| crystal | case | theory | mean length of its Si-Si bonds to the surface (before the kick) [Å] | Si-F bond length within the group (before the kick) [Å] | total Bader charge of the group (before the kick) [e] |
|---|---|---|---|---|---|
| initially bare Si(100), with buckled dimers (p(2×2)), then modified (added F: 3.4 per nm²) | recoil ejection of SiF from the surface, kick along the outward normal to the group SiF as a whole, which has 3 Si-Si bonds to the surface and whose Si lies 1.52 Å below the highest atom, 1.18 nm² cell at 0 K | r2SCAN meta-GGA | 2.37 | 1.61 | -0.07 |